First-principles data

Within transition-state theory on r2SCAN+rVV10, the reaction O-AlMe(OiPr)* + H2O2 → O-Al(OMe)(OiPr)* + H2O (oxidant's insertion; following O-H* + AlMe2(OiPr) → O-AlMe(OiPr)* + CH4; the grafted Al is bonded to one O and one OH of the surface) on (101) face of α-cristobalite (SiO2) bearing 4.9 single silanols (≡Si–OH) per square nanometre (slab area 1.63 nm² per cell) (remark: not checked against measurements) is found to have a log10 of the rate constant of crossing the barrier in s⁻¹ (from the adsorbed state, 300 °C) of 4.6 and a log10 of the rate constant of crossing the barrier in s⁻¹ (from the adsorbed state, 400 °C) of 6.1.